Compound; Symmetry; System; Method; Remark; Result
gaseous SnHI⁻; -; doublet, anion of: hydridoiodotin; ωB97X-D3(BJ); -; "R_Sn–H 1.788 angstrom; R_Sn–I 2.833 angstrom; H–Sn–I angle 92 degrees"
polar orthorhombic Hf₀.₅Zr₀.₅O₂ (space group 29) with cation-site La at 6.25% and compensating O vacancies on 1.56% of the O sublattice; -; (001)-oriented film, ε = +1% (biaxial), one Hf₁₅Zr₁₅La₂O₆₃ special quasirandom structure, monodomain, x1 along the long cell axis, x3 along P referenced to fluorite; r²SCAN; not checked against measurements; "piezoelectric coefficient e33 -1.71 C/m²; piezoelectric coefficient e31 -2.56 C/m²; piezoelectric coefficient e32 -1.88 C/m²; piezoelectric coefficient e15 -0.58 C/m²; piezoelectric coefficient e24 0.49 C/m²"
decomposition of adsorbed AlH(CH₃)F to adsorbed AlHF and adsorbed CH₃ on Al/Ir-terminated IrAl(110); -; -; harmonic transition-state theory on RPBE//rev-vdW-DF2; -; base-10 logarithm of the reactive sticking coefficient at 300 °C 0.0
α-cristobalite SiO2(101) with 4.9 single silanols per nm²; -; etch step (*O)3SiF + CF4(g) → (*O)2SiF2 + *OCF3 (CF4 breaking the Si-O back bond), 1.63 nm² cell; r²SCAN+rVV10; not checked against measurements; "adsorption energy of the pre-reaction complex (negative if exothermic) -0.24 eV; reaction energy from separated reactants to product 0.28 eV"
aqueous C7H6O3; -; "singlet, protonated at carboxyl O and phenolic O; ligand, in any protonation state: salicylate"; ωB97M-V/SMD//B3LYP-D4 with no outer waters; -; "orbital energy of the HOMO -8.823 eV; energy of the lowest unoccupied molecular orbital (which may be diffuse) 0.393 eV; solvation energy from a continuum solvent model -26.5 kJ mol⁻¹; molecular electric dipole moment 3.48 D"
P-doped silica glass (PSG, atomic P/Si = 1/8, Si₃₂P₄O₇₄ supercell); -; reaction Si-O + H2 → Si-H + H-O of one molecule with one Si-O bond, attack on Si bonded to 4 O, cleaving one typical 1.62 Å bond to O that bridges 2 Si at 148°; PBE0-D3(BJ) on r²SCAN+rVV10 geometries; "not checked against measurements; the glass is a bond-switching model"; energy of the pre-reaction complex relative to the gas-phase molecule and the bare glass 0.07 eV
amorphous indium gallium zinc oxide with an atomic ratio of In:Ga:Zn = 5:1:6; -; "O atom (bonded to 1 Ga and 3 Zn; 3.35 Å from the defect) at an O vacancy holding one H (charge -1; as H on metal; the missing O was bonded to 2 In and 2 Zn; nearest metals Zn at 2.0 Å, Zn at 2.1 Å, In at 2.1 Å, In at 2.3 Å and In at 3.7 Å)"; HSE06 on r²SCAN geometries; "such values missed their lab check; a learned potential made the glass; metals trap two of the electrons, and in HSE06 such forms are almost never as stable as charge +1; includes a lasting rearrangement of the glass"; C_Q (e²qQ/h) of ¹⁷O -2.45 MHz
Ti(NH₂)₂⁻ + Cl dissociation channel of isolated TiCl(NH₂)₂⁻; -; -; ωB97M-V//ωB97X-D3(BJ); "not checked against measurements; a ground state's spin is unsure"; fragmentation energy at 0 K 5.17 eV
amorphous indium gallium zinc oxide with an atomic ratio of In:Ga:Zn = 4:1:1; -; "Ga atom (neighbours O at 1.78, 1.84, 1.85 and 1.87 Å; nearest metal Zn at 2.70 Å; 2.51 Å from the defect) at interstitial H (charge 0; as H on metal; nearest metals Zn at 1.8 Å, Zn at 2.3 Å, Zn at 2.3 Å, Ga at 2.3 Å and Ga at 2.5 Å)"; LAK on r²SCAN geometries; "a learned potential made the glass; the structure isn't a minimum in HSE06; this form is never the stable one in HSE06"; "atomic s spin population ρ_s in the PAW sphere -0.003 electrons; p-electron spin moment of the atom within its PAW sphere -0.005 electrons; d-orbital spin population in the atom's PAW sphere -0.001 electrons"
CaZrO₃ with the perovskite structure; -; (111) epitaxial film at a biaxial misfit strain of -2%, P21/c phase, pseudocubic axes chosen so that a ≤ b ≤ c; GGA-PBEsol; the same calculation in PBEsol on the r2SCAN+rVV10 structure missed its lab check; "a-axis high-frequency permittivity ε_∞ 4.62; optical dielectric constant along the b axis 4.72; ε^∞_cc 4.72"
K–Ta pair (neutral atoms, isolated); -; lowest-energy state found, with respect to the isolated atoms; scalar-relativistic LDA; "not checked against measurements; lacks spin-orbit coupling, which matters here"; interaction potential at an internuclear distance of 2.8 Å -1.143 eV
bare α-Al2O3(0001); -; reaction H2 → H* + H* (dissociative adsorption), 1.37 nm² cell; transition-state theory on ωB97M-V//r²SCAN+rVV10; r2SCAN+rVV10 missed its lab check on barriers; "log10(rate/s⁻¹) per free site from the gas at 1 Torr, 100 °C -6.0; log10(rate/s⁻¹) per free site from the gas at 1 Torr, 200 °C -4.0; log10(rate/s⁻¹) per free site from the gas at 1 Torr, 300 °C -2.7; log10(rate/s⁻¹) per free site from the gas at 1 Torr, 400 °C -1.8; lg(k/s⁻¹), adsorbed state → TS, at 100 °C 0.2"
O_i defect in amorphous In-Ga oxide, cation ratio In:Ga = 2:1; -; where, in charge state 0, a peroxide bond joins an O with 2.14 and 2.15 Å bonds to In and an O with 2.27, 2.28 and 2.63 Å bonds to In; r²SCAN; "a learned potential made the glass; not checked against measurements, and a related check on crystals missed; a single hole may be bound too weakly; one site in one model; includes a lasting rearrangement of the glass; a lower form of another sort isn't counted"; effective electron correlation energy (U) -0.93 eV
AlN; -; Ta hopping between interstitial positions, path: the lowest for long-range travel within one plane, charge +2; HSE; not checked against measurements; "migration barrier 1.64 eV; volume of migration, defined as +∂E_m/∂p -0.5 Å³"
second transition state in the aqueous cleavage of the Si-N bond of Si(NHSiH3)2F-NHSiH3 (a cluster model of silicon nitride) by water; -; "3 further explicit waters, in pure water, associative path; at this point: 3 H transfers"; ωB97M-V/SMD//B3LYP-D4; -; "bond order (Wiberg) of the Si–N linkage to the departing fragment 0.66; IAO charge on the central Si atom 1.77 e; IAO partial charge of the leaving nitrogen atom -1.16 e"
4H-SiC; P63mc; interstitial C, net spin 1 μB at charge +1 and 2 μB at charge 0; HISS + one-dimensional multiphonon theory with HSE06 coupling; "the spin is unsure; from an extrapolated curve; other routes probably dominate; such values missed their lab check badly, and real capture can be far faster"; electron-capture cross section of the +1 charge state at room temperature, direct multiphonon process 6.7e-20 cm²
Ru(0001) with adsorbed CCHCHCHC(C)CHC; -; -; rev-vdW-DF2; -; "net adsorbate charge (Bader partitioning of the electron density) -1.46 e; work function change upon adsorption at one adsorbate per 1.02 nm² -0.64 eV; top harmonic vibrational frequency of the adsorbed species 3061 1/cm"
gaseous Ru(CO)2(CNMe); -; name: dicarbonyl(methyl isocyanide)ruthenium; PBE0-D3(BJ)//ωB97X-D3(BJ); -; E(triplet) − E(singlet) 0.33 eV
gas-phase dissociation Ru(MeCp)(NH2)⁺ → Ru(NH2)⁺ + MeCp; -; -; ωB97M-V//ωB97X-D3(BJ); not checked against measurements; fragmentation energy at 0 K 4.86 eV
Si3Ge (P-4m2) with Ga on 6.25% of the Ge sites (7.5×10²⁰ cm⁻³); -; ordered alloy, periodic array of neutral dopants, at the undoped r2SCAN lattice, no spin-orbit coupling; HSE06 on r²SCAN geometries; not checked against measurements; "number of mobile holes per impurity atom 1; calculated bandgap of the undoped material 0.907 eV"
gas-phase dissociative ionization e⁻ + InMe3(thf) → InMe3⁺ + THF + 2 e⁻; -; thf: tetrahydrofuran; r²SCAN-D4//ωB97X-D3(BJ); not checked against measurements; minimum energy thermochemically required for the reaction at 0 K 8.36 eV
Ti vacancy on Si-terminated C49 TiSi2(021); -; ideal bulk termination; r²SCAN; "this method missed its lab check on pure metals' adatoms; its lowest form is Si vacancy plus Ti vacancy plus Si adatom; a lower path may exist; another, rearranged cut of this plane is lower; this ideal face wouldn't be stable in equilibrium"; "diffusion barrier E_m along [100] 2.59 eV; E_a of diffusion ∥ [100], formation energy included, stoichiometric crystal at 300 °C 3.21 eV; diffusion barrier along [100] measured from the lowest-energy metastable state on the pathway 1.93 eV; TS energy along [100] relative to the unreconstructed defect 1.97 eV; migration barrier across [100] 3.17 eV; E_a of diffusion ⊥ [100], formation energy included, stoichiometric crystal at 300 °C 3.79 eV"
amorphous InGaZnO4 of low density (5.24 g/cm³); -; "Zn atom (bonded to 4 O; 2.98 Å from the defect) at interstitial H (charge -1; as a hydroxyl; nearest metals Ga at 2.6 Å, In at 2.7 Å, In at 2.7 Å, In at 2.9 Å and Zn at 3.0 Å)"; LAK on r²SCAN geometries; "such values missed their lab check; a learned potential made the glass; metals trap two of the electrons, and in HSE06 such forms are almost never as stable as charge +1; includes a lasting rearrangement of the glass"; electric quadrupole interaction constant C_Q(⁶⁷Zn) -28.6 MHz
aqueous In-Sb scission with HCl as the etching species (InCl₂(H₂O)-SbH₂ cluster for InSb); -; extra explicit H2O: 3, etchant: 1 mol/L, preassociated, pathway: metal binds incoming ligand first; LC-ωPBE-D3(BJ)/SMD//B3LYP-D4; "this method missed its lab check; in ωB97M-V/SMD it lies below a neighboring minimum, so is no barrier from that side; includes the metal's uptake of water; the metal may hold too few waters"; Gibbs energy ΔG of the In–Sb bond-breaking transition state TS3 at 25 °C referenced to infinitely separated reactants 5.0 kJ mol⁻¹